Computed values

Within r2SCAN, static, by perturbation theory, CsTiBO4 (space group F-43m) is found to have a largest static nonlinear optical coefficient d for parallel polarisations of 6.75 pm/V and a static powder d_eff of 4.94 pm/V. Within the static χ⁽²⁾, static, by perturbation theory, Dy2O3 (space group Ia-3) is found to have a largest static nonlinear optical coefficient d for parallel polarisations of 0.00 pm/V and a static powder d_eff of 0.00 pm/V. Within r2SCAN, static, by perturbation theory, TlNbI3Br3 (space group R3) is found to have a largest static nonlinear optical coefficient d for parallel polarisations of 173.40 pm/V and a static powder d_eff of 126.28 pm/V. Cs2BeTiO4 (space group F-43m) was studied in r2SCAN, static, by perturbation theory, where its largest static nonlinear optical coefficient d for parallel polarisations equals 5.52 pm/V and its static powder d_eff equals 4.04 pm/V. Within r2SCAN, static, by perturbation theory, BPO3 (space group R3) is found to have a largest static nonlinear optical coefficient d for parallel polarisations of 1.32 pm/V and a static powder d_eff of 0.92 pm/V. Sr2Sn2V4WMoO22 (space group P1) was studied in r2SCAN, static, by perturbation theory, where its largest static nonlinear optical coefficient d for parallel polarisations equals 6.98 pm/V and its static powder d_eff equals 4.71 pm/V. Nb3PoBr3Cl4 (space group P3m1) was studied in r2SCAN, static, by perturbation theory, where its largest static nonlinear optical coefficient d for parallel polarisations equals 198.78 pm/V and its static powder d_eff equals 81.55 pm/V. Within r2SCAN, static, by perturbation theory, YAl2(BO3)2(OH)3 (space group P3) is found to have a largest static nonlinear optical coefficient d for parallel polarisations of 2.30 pm/V and a static powder d_eff of 1.59 pm/V.